Calculated properties

Task: estimate the DFT (r2SCAN) result for scandium copper antimonide (Sc₂CuSb₄) (P4̄m2).
Answer: Sc 3d partial density of states at the Fermi level per eV per Sc atom 0.42, Cu 3d partial density of states at the Fermi level per eV per Cu atom 0.11, Sb 5s partial density of states at the Fermi level per eV per Sb atom 0.032 and Sb 5p partial density of states at the Fermi level per eV per Sb atom 0.35

Task: estimate the DFT (r2SCAN) result for Sr4AgAu (P4/mmm).
Answer: Sr 4d partial density of states at the Fermi level per eV per Sr atom 0.89, Ag 4d partial density of states at the Fermi level per eV per Ag atom 0.019 and Au 5d partial density of states at the Fermi level per eV per Au atom 0.025

Task: estimate the DFT (r2SCAN) result for the Sc-Mg-Au compound ScMg₂Au₂ (Pmmn).
Answer: Sc 3d partial density of states at the Fermi level per eV per Sc atom 1.59 and Au 5d partial density of states at the Fermi level per eV per Au atom 0.067

Task: estimate the DFT (r2SCAN) result for Zr2N (R-3m).
Answer: Zr 4d partial density of states at the Fermi level per eV per Zr atom 0.45 and N 2p partial density of states at the Fermi level per eV per N atom 0.065